DFT results

formula; system; method; remark; result
C₂H₅ adsorbed on the hydroxylated α-Al₂O₃ (0001) surface (15.3 bridging OH nm⁻²); non-dissociative adsorption, θ = 0.73 nm⁻²; RPBE-D3//r2SCAN+rVV10; not checked against measurements; binding energy to the surface (negative if bound) -0.34 eV
BH2F adsorbed on Mo(110); -; RPBE//rev-vdW-DF2; the same calculation in rev-vdW-DF2 missed its lab check; "ΔE_ads (negative for stable adsorption) -1.48 eV; E_form (ref. BH₃(g), HF(g), H₂(g)) -2.79 eV"
Ti(OiPr)4 adsorbed on fluorinated monoclinic HfO2(-111), with 18.3 F per nm²; non-dissociative adsorption, θ = 0.57 nm⁻²; rev-vdW-DF2//r2SCAN+rVV10; "not checked against measurements; the surface is metastable, as it has a lower form; a bond of the surface opens"; binding energy to the surface (negative if bound) -2.03 eV
InCl₃ adsorbed on α-cristobalite SiO₂(101) with 4.9 × 10¹⁴ single silanols per cm²; non-dissociative adsorption, θ = 0.61 nm⁻²; rev-vdW-DF2//r2SCAN+rVV10; "the same calculation in r2SCAN+rVV10 missed its lab check; counts from the monomer, though the vapour can be largely dimers"; binding energy to the surface (negative if bound) -1.12 eV
Zr(NMe2)4 adsorbed on amorphous Si3N4 with 4.3 NH2 and 4.3 NH per nm²; non-dissociative adsorption, θ = 0.86 nm⁻²; r2SCAN+rVV10; "not checked against measurements; partly dissociated, with a bond stretched by over 18%; one small patch, and a learned potential made the glass; the surface is metastable, as it has a lower form; a bond of the surface opens"; binding energy to the surface (negative if bound) -1.80 eV
MeSH adsorbed on bare α-MoO3(010); non-dissociative adsorption, θ = 0.77 nm⁻²; RPBE-D3//r2SCAN+rVV10; "not checked against measurements; the gap nearly closes, so it's sensitive to the cell and method"; binding energy to the surface (negative if bound) -0.30 eV
Al(N(CH₃)₂)I2 adspecies on (110)-oriented, aluminum-terminated gamma TiAl; -; optB88-vdW//rev-vdW-DF2; "the same calculation in rev-vdW-DF2 missed its lab check; some starts fell apart, so it may be short-lived"; "ΔE_ads (negative for stable adsorption) -2.62 eV; formation energy referenced to solid Al and gas-phase CH₄, NH₃, HI and H₂ -3.22 eV"
TiCl4 adsorbed on AlN(0001), with NH2 on three in four of the top Al atoms and NH3 on the rest; coverage 1.00 per nm², intact; ωB97M-V//r2SCAN+rVV10; "not checked against measurements; the slab has an unscreened polarization field"; binding energy to the surface (negative if bound) -0.49 eV
aniline adsorbed on bare cubic TaN(100), distorted; non-dissociative adsorption, θ = 0.65 nm⁻²; vdW-DF2; "the same calculation in r2SCAN+rVV10 missed its lab check; the thin slab distorts; the surface is metastable, as it has a lower form"; binding energy to the surface (negative if bound) -1.04 eV
MoH2Cp2 adsorbed on Si-terminated tetragonal MoSi2(112) precovered with 15.7 Si per nm²; 1.65 nm² cell; optB88-vdW//rev-vdW-DF2; "the same calculation in rev-vdW-DF2 missed its lab check on clean surfaces; the surface itself rearranges; the layer rearranges into a lower form than its reference; an adsorbed state may be short-lived; the search may have missed a lower arrangement of the layer; the layer is metastable"; ΔE_ads (negative for stable adsorption) -2.41 eV
SiMe2(NMe2)2 adsorbed on bare β-Ga2O3(010); coverage 0.73 per nm², intact; ωB97M-V//r2SCAN+rVV10; "not checked against measurements; the surface is metastable, as it has a lower form; at best metastable, as a reacted form is lower in r2SCAN+rVV10"; binding energy to the surface (negative if bound) -2.80 eV
atomic N on clean non-crystalline InGaZnO₄; surface coverage 0.86 /nm²; RPBE-D3//r2SCAN+rVV10; "not checked against measurements; one small patch, and a learned potential made the glass; a bond of the surface opens"; "binding energy to the surface (negative if bound) -2.67 eV; adsorption energy per half N₂ molecule consumed, free N₂ as reference 2.39 eV"
Al(N(CH3)2)2I adsorbed on Al-terminated θ-CuAl2(001); -; rev-vdW-DF2; this method missed its lab check; "ΔE_ads (negative for stable adsorption) -2.85 eV; formation energy referenced to solid Al and gas-phase CH₄, NH₃, HI and H₂ -0.55 eV"
MoCl₅ on Si(111) whose top Si atoms each carry one H; non-dissociative adsorption, θ = 0.87 nm⁻²; rev-vdW-DF2//r2SCAN+rVV10; "not checked against measurements; the gap nearly closes, so it's sensitive to the cell and method"; binding energy to the surface (negative if bound) -0.49 eV
CF₂ adsorbate on the clean (110) face of rutile-structured TiO₂; non-dissociative adsorption, θ = 0.87 nm⁻²; rev-vdW-DF2//r2SCAN+rVV10; "not checked against measurements; depends on the slab's thickness"; binding energy to the surface (negative if bound) -1.44 eV
N₂ on O-precovered Ru(0001) (quarter monolayer, hcp hollows, 2×2 periodicity); non-dissociative adsorption, θ = 0.99 nm⁻²; r2SCAN+rVV10; not checked against measurements; binding energy to the surface (negative if bound) -0.95 eV
Ta(NMe2)5 adsorbed on Ir(111), with a quarter layer of O in fcc hollows (2×2); coverage 0.98 per nm², intact; vdW-DF2; "not checked against measurements; at best metastable, as a reacted form is lower in r2SCAN+rVV10"; binding energy to the surface (negative if bound) -1.34 eV
SiH4 adsorbed on Si-terminated C54-TiSi2(111) precovered with 7.3 Cl per nm²; 1.36 nm² cell; rev-vdW-DF2; "this method missed its lab check on clean surfaces; the surface itself rearranges; the layer rearranges into a lower form than its reference; may include a further rebuilding of the surface"; ΔE_ads (negative for stable adsorption) -0.28 eV
SiH2(NEt2)2 adsorbed on fluorinated monoclinic ZrO2(-111), with 18.0 F per nm²; non-dissociative adsorption, θ = 0.75 nm⁻²; HSE06-D3//r2SCAN+rVV10; "not checked against measurements; the surface is metastable, as it has a lower form; a bond of the surface opens"; binding energy to the surface (negative if bound) -1.27 eV
H₂ on unpassivated NiAl(110); non-dissociative adsorption, θ = 1.08 nm⁻²; RPBE; the same calculation in r2SCAN+rVV10 missed its lab check; binding energy to the surface (negative if bound) 0.21 eV
O₃* on rutile SnO₂(110) fluorinated with 4.7 on-top and 4.7 bridging F per nm²; non-dissociative adsorption, θ = 0.78 nm⁻²; ωB97M-V//r2SCAN+rVV10; "not checked against measurements; depends on the slab's thickness"; binding energy to the surface (negative if bound) -0.30 eV
adsorbed OH on an isolated S-deficient MoS₂ monolayer, one out of every 16 upper-face S atoms being absent; non-dissociative adsorption, θ = 0.72 nm⁻²; rev-vdW-DF2//r2SCAN+rVV10; not checked against measurements; binding energy to the surface (negative if bound) -3.80 eV
C₂H₄/Al₃Ti(110) (Al-terminated); -; rev-vdW-DF2; this method missed its lab check; "ΔE_ads (negative for stable adsorption) -0.48 eV; formation energy referenced to gas-phase CH₄ and H₂ 1.88 eV"
C₂H₆ on unpassivated, bare Cu(111); non-dissociative adsorption, θ = 1.14 nm⁻²; vdW-DF2; the same calculation in r2SCAN+rVV10 missed its lab check; binding energy to the surface (negative if bound) -0.20 eV
Ti(OMe)4 adsorbed on bare TiN(100); non-dissociative adsorption, θ = 0.86 nm⁻²; vdW-DF2; "the same calculation in r2SCAN+rVV10 missed its lab check; counts from the monomer, though the vapour can be largely dimers"; binding energy to the surface (negative if bound) -3.36 eV
AlMe2Cl adsorbed on fluorinated bixbyite In2O3(111), with 3.4 bridging F per nm²; non-dissociative adsorption, θ = 0.56 nm⁻²; r2SCAN+rVV10; "not checked against measurements; counts from the monomer, though the vapour can be largely dimers; at best metastable, as a reacted form is lower in r2SCAN+rVV10"; binding energy to the surface (negative if bound) -2.45 eV